r2SCAN+U gives CrV2O6 (Pc, #7) a formation energy from the elements of -2.37 eV/atom. HSE06 predicts that Ag3BrF3 (C2/m) has a calculated band gap in one spin channel of 2.64 eV. HSE06 gives K4Ba3PaO8 (C2/m, #12) a calculated bandgap energy of 1.25 eV. r2SCAN+rVV10 predicts that Sr2GaBi5 (I4mm) has a principal EFG component Vzz at the Sr site of -1.84 ×10²¹ V/m², a strontium electric field gradient (EFG) asymmetry parameter of 0.87, a Sr NQCC (absolute value) of 13.6 MHz, a highest zero-field quadrupole resonance frequency of the Sr nuclei of 2.12 MHz, a principal EFG component Vzz at the Ga site of 1.45 ×10²¹ V/m² and a gallium electric field gradient (EFG) asymmetry parameter of 0.00. r2SCAN gives Sc2CoSn2 (I41/amd, #141) an Im ε_inter at ħω = 3 eV of 15 and an Im ε_inter at ħω = 5 eV of 10. r2SCAN+U+rVV10 predicts that RbSrCrCl6 (P-31c) has a closest Cr–Cl contact distance of 2.37 Å, a closest Sr–Cl contact distance of 2.88 Å and a closest Rb–Cl contact distance of 3.21 Å. r2SCAN + SOC gives C6H7AuN4 (P-1, #2) a spin splitting of the valence band of 0.00 meV, a valence-band spin-splitting coefficient α of 0.00 eV Å, a spin splitting of the conduction band of 0.00 meV and a conduction-band spin-splitting coefficient α of 0.00 eV Å. r2SCAN predicts that TaMnRh2 (I4/mmm, #139) has a closest Mn–Rh contact distance of 2.70 Å and a closest Ta–Rh contact distance of 2.70 Å. HSE06 gives LiTl2AgSe2 (Ibam) a calculated lowest direct bandgap of 1.45 eV, a calculated Eg (with SOC) of 1.10 eV and a calculated minimum direct band gap with spin-orbit coupling of 1.33 eV. r2SCAN gives Zr3Cu2Zn9 (Immm, #71) a Zn–Zn nearest-neighbor distance of 2.40 Å, a closest Cu–Zn contact distance of 2.48 Å, a closest Zr–Cu contact distance of 2.86 Å and a closest Zr–Zn contact distance of 2.93 Å. r2SCAN gives Cu2Au6Sn (C2/m, #12) a second-order elastic constant C44 of 39.8 GPa, a second-order elastic constant C55 of 19.5 GPa, a second-order elastic constant C66 of 35.6 GPa, a second-order elastic constant C15 of -0.8 GPa, a second-order elastic constant C25 of -1.5 GPa and a second-order elastic constant C35 of -1.6 GPa. r2SCAN predicts that Pd3CrSe4 (P-43m, #215) has an electron occupation of the 4d subshell per palladium atom of 9.1, a mean energy of the filled palladium 4d states measured from the Fermi level of -3.12 eV, an electron occupation of the 3d subshell per chromium atom of 5.2, a mean energy of the filled chromium 3d states measured from the Fermi level of -2.43 eV, an electron occupation of the 4p subshell per selenium atom of 4.3 and a mean energy of the filled selenium 4p states measured from the Fermi level of -4.09 eV.